Compound  System  Functional  Remark  Mean optical permittivity
Nd-doped m-HfO2 (P21/c), 18.8 cat% Nd, with 4.69% compensating O vacancies  stress-free, one quasi-random Hf26Nd6O61 cell  PBEsol  not checked against measurements  4.81
P42/nmc tetragonal ZrO2 containing 3.12% titanium on the metal sites  stress-free, one quasi-random Zr31TiO64 cell  LDA  not checked against measurements  5.64
La,Si-codoped m-Hf0.5Zr0.5O2 (P21/c), 12.5% La and 6.25% Si per cation site, compensating V_O on 3.12% of O sites  stress-free, one quasi-random Hf13Zr13La4Si2O62 cell  LDA  not checked against measurements  4.92
P21/c monoclinic HfO2 with cation-site Sc (12.5%) and anion-site F (6.25%)  stress-free, one quasi-random Hf28Sc4O60F4 cell  r2SCAN+rVV10  not checked against measurements  4.44
P42/nmc-phase HfO2 with 12.5% Gd and 6.25% Ge cation substitution, compensated by vacancies on 3.12% of the O sites  stress-free, one quasi-random Hf26Gd4Ge2O62 cell  r2SCAN+rVV10  not checked against measurements; the tetragonal cell is distorted, and is tetragonal only on average  4.62
P42/nmc tetragonal Hf0.5Zr0.5O2:N (9.38% of anion sites) with charge-compensating V_O (4.69% of O sites)  stress-free, one quasi-random Hf16Zr16O55N6 cell  r2SCAN  not checked against measurements  5.19
tetragonal (P42/nmc) Hf0.5Zr0.5O2 with Sc on 12.5% of the cation sites and Ta on 12.5% of the cation sites  stress-free, one quasi-random Hf12Zr12Sc4Ta4O64 cell  PBEsol  not checked against measurements; the tetragonal cell is distorted, and is tetragonal only on average  5.41
P42/nmc tetragonal ZrO2 containing 6.25% titanium on the metal sites  clamped to the polar phase's (001) plane at -2% biaxial strain, in its own lowest orientation, one quasi-random Zr30Ti2O64 cell  r2SCAN  not checked against measurements; the tetragonal cell is distorted, and is tetragonal only on average  5.08
lutetium and niobium co-doped HfO2, monoclinic P21/c polymorph, 12.5% and 12.5% of cation sites respectively  stress-free, one quasi-random Hf24Lu4Nb4O64 cell  PBEsol  not checked against measurements  5.16
polar orthorhombic (Pca21) ZrO2 with Mg on 3.12% of the cation sites and Mo on 3.12% of the cation sites  stress-free, one quasi-random Zr30MgMoO64 cell  r2SCAN+rVV10  not checked against measurements  5.14
P42/nmc-phase Hf0.5Zr0.5O2 with 12.5% La and 6.25% Ge cation substitution, compensated by vacancies on 3.12% of the O sites  stress-free, one quasi-random Hf13Zr13La4Ge2O62 cell  PBEsol  not checked against measurements; the tetragonal cell is distorted, and is tetragonal only on average  5.20
Pr-doped m-HfO2 (P21/c), 12.5 cat% Pr, with 3.12% compensating O vacancies  stress-free, one quasi-random Hf28Pr4O62 cell  HSE06  not checked against measurements  4.20
magnesium and tungsten co-doped ZrO2, monoclinic P21/c polymorph, 3.12% and 3.12% of cation sites respectively  stress-free, one quasi-random Zr30MgWO64 cell  r2SCAN+rVV10  not checked against measurements  4.92
polar orthorhombic (Pca21) ZrO2 with N on 1.56% of the anion sites and F on 1.56% of the anion sites  stress-free, Zr32O62NF cell  r2SCAN  not checked against measurements  5.05
aluminum and vanadium co-doped ZrO2, monoclinic P21/c polymorph, 6.25% and 6.25% of cation sites respectively  stress-free, one quasi-random Zr28Al2V2O64 cell  LDA  not checked against measurements  5.48
Pca2₁ HfO2 with Zr on 75% of cation sites, the dopants filling neighbouring cation planes one after another along b  stress-free, Zr24Hf8O64 cell  r2SCAN+rVV10  not checked against measurements  4.98
tetragonal (P42/nmc) ZrO2 with Si on 6.25% of the cation sites  clamped to the polar phase's (001) plane at -2% biaxial strain, in its own lowest orientation, one quasi-random Zr30Si2O64 cell  r2SCAN  not checked against measurements  4.95
monoclinic (P21/c) Hf0.5Zr0.5O2 with Se on 3.12% of the anion sites  stress-free, one quasi-random Hf16Zr16O62Se2 cell  HSE06  not checked against measurements  4.69
monoclinic (P21/c) HfO2 with Gd on 12.5% of the cation sites, Ti on 6.25% of the cation sites and compensating vacancies on 3.12% of the O sites  stress-free, one quasi-random Hf26Gd4Ti2O62 cell  PBEsol  not checked against measurements  4.95
monoclinic (P21/c) Hf0.5Zr0.5O2 with Ga on 12.5% of the cation sites and Nb on 12.5% of the cation sites  stress-free, one quasi-random Hf12Zr12Ga4Nb4O64 cell  PBEsol  not checked against measurements  5.33
P42/nmc-phase ZrO2 with 6.25% Y and 3.12% Ce cation substitution, compensated by vacancies on 1.56% of the O sites  stress-free, one quasi-random Zr29Y2CeO63 cell  r2SCAN  not checked against measurements  5.07
polar orthorhombic (Pca21) Hf0.5Zr0.5O2 with Al on 12.5% of the cation sites and Ta on 12.5% of the cation sites  stress-free, one quasi-random Hf12Zr12Al4Ta4O64 cell  LDA  not checked against measurements  5.26
Al-doped m-Hf0.5Zr0.5O2 (P21/c), 6.25 cat% Al, with 1.56% compensating O vacancies  stress-free, one quasi-random Hf15Zr15Al2O63 cell  PBEsol  not checked against measurements  5.00
t-Hf0.5Zr0.5O2:Ba (P42/nmc) with 3.12% Ba on the cation sublattice and 1.56% charge-compensating V_O on the O sublattice  clamped to the polar phase's (001) plane at +2% biaxial strain, in its own lowest orientation, one quasi-random Zr16Hf15BaO63 cell  r2SCAN+rVV10  not checked against measurements; the tetragonal cell is distorted, and is tetragonal only on average  4.80
polar orthorhombic (Pca21) ZrO2 with Lu on 12.5% of the cation sites and Ta on 12.5% of the cation sites  stress-free, one quasi-random Zr24Lu4Ta4O64 cell  HSE06  not checked against measurements  4.66
t-Hf0.5Zr0.5O2:Al (P42/nmc) with 12.5% Al on the cation sublattice and 3.12% charge-compensating V_O on the O sublattice  clamped to the polar phase's (111) plane at 0% biaxial strain, in its own lowest orientation, one quasi-random Hf14Zr14Al4O62 cell  PBEsol  not checked against measurements; the tetragonal cell is distorted, and is tetragonal only on average  5.09
aluminum- and fluorine-doped tetragonal ZrO2 (space group P42/nmc) with Al on 6.25% of the cation sites and F on 3.12% of the anion sites  stress-free, one quasi-random Zr30Al2O62F2 cell  r2SCAN  not checked against measurements  4.89
polar o-ZrO2 (Pca2_1) with a cation sublattice that is 12.5% V and 3.12% vacant, the vacancies compensating the V  stress-free, one quasi-random Zr27V4O64 cell  LDA  not checked against measurements  5.80
La/Ta co-doped tetragonal Hf0.5Zr0.5O2 (P42/nmc) with 6.25% La and 6.25% Ta on the cation sites  stress-free, one quasi-random Hf14Zr14La2Ta2O64 cell  LDA  not checked against measurements  5.42
Ga/Ta co-doped tetragonal Hf0.5Zr0.5O2 (P42/nmc) with 12.5% Ga and 12.5% Ta on the cation sites  stress-free, one quasi-random Hf12Zr12Ga4Ta4O64 cell  r2SCAN+rVV10  not checked against measurements; the tetragonal cell is distorted, and is tetragonal only on average; the cell is held, and may deform if free  4.90
La,Ti-codoped m-ZrO2 (P21/c), 12.5% La and 6.25% Ti per cation site, compensating V_O on 3.12% of O sites  stress-free, one quasi-random Zr26La4Ti2O62 cell  LDA  not checked against measurements  5.32
HfO2:Sr (monoclinic P21/c, Sr = 6.25% of cations, compensating V_O = 3.12% of O sites, adjacent cation planes ⊥ polar-phase b filled sequentially with Sr)  stress-free, Hf30Sr2O62 cell  HSE06  not checked against measurements  4.15